Calculated properties

gaseous Sn(SiCl3)Cl3, name: trichloro(trichlorosilyl)tin by ωB97M-V//ωB97X-D3(BJ) -> r_rms (ionized orbital, vertical ionization) 2.6 angstrom
gaseous Si(NEtMe)(OMe)2, name: (ethylmethylamido)dimethoxosilicon by ωB97M-V//ωB97X-D3(BJ) -> r_rms (ionized orbital, vertical ionization) 1.8 angstrom
gaseous SiMe2(OSiMe3), name: dimethyl(trimethylsiloxo)silicon by ωB97M-V//ωB97X-D3(BJ) -> r_rms (ionized orbital, vertical ionization) 1.8 angstrom
gaseous Al(NEtMe)2, name: bis(ethylmethylamido)aluminium by ωB97M-V//ωB97X-D3(BJ) -> r_rms (ionized orbital, vertical ionization) 1.8 angstrom
gaseous GeMe(OMe)2, name: dimethoxo(methyl)germanium by ωB97M-V//ωB97X-D3(BJ) -> r_rms (ionized orbital, vertical ionization) 1.8 angstrom
gaseous SiF2(NEt2), name: (diethylamido)difluorosilicon by ωB97M-V//ωB97X-D3(BJ) -> r_rms (ionized orbital, vertical ionization) 1.8 angstrom
gaseous AlMe(SiH3), name: methyl(silyl)aluminium by ωB97M-V//ωB97X-D3(BJ) -> r_rms (ionized orbital, vertical ionization) 2.0 angstrom
gaseous RuCl(CO)4, name: tetracarbonylchlororuthenium by ωB97M-V//ωB97X-D3(BJ) -> r_rms (ionized orbital, vertical ionization) 1.8 angstrom
gaseous WF6(PMe3), name: hexafluoro(trimethylphosphine)tungsten by ωB97M-V//ωB97X-D3(BJ) -> r_rms (ionized orbital, vertical ionization) 2.0 angstrom
gaseous SiFClBr, name: bromochlorofluorosilyl radical by ωB97M-V//ωB97X-D3(BJ) -> r_rms (ionized orbital, vertical ionization) 1.8 angstrom
gaseous TaCl5(PMe3), name: pentachloro(trimethylphosphine)tantalum by ωB97M-V//ωB97X-D3(BJ) -> r_rms (ionized orbital, vertical ionization) 2.4 angstrom
gaseous Al(SiMe3)Cl, name: chloro(trimethylsilyl)aluminium by ωB97M-V//ωB97X-D3(BJ) -> r_rms (ionized orbital, vertical ionization) 2.1 angstrom
gaseous Ga(NEt2)2, name: bis(diethylamido)gallium by ωB97M-V//ωB97X-D3(BJ) -> r_rms (ionized orbital, vertical ionization) 2.1 angstrom
gaseous SnMe2(OH), name: hydroxodimethyltin by ωB97M-V//ωB97X-D3(BJ) -> r_rms (ionized orbital, vertical ionization) 1.9 angstrom
gaseous SiMe2(NH2), name: amidodimethylsilicon by ωB97M-V//ωB97X-D3(BJ) -> r_rms (ionized orbital, vertical ionization) 1.8 angstrom
gaseous InCl(OtBu), name: (tert-butoxo)chloroindium by ωB97M-V//ωB97X-D3(BJ) -> r_rms (ionized orbital, vertical ionization) 2.1 angstrom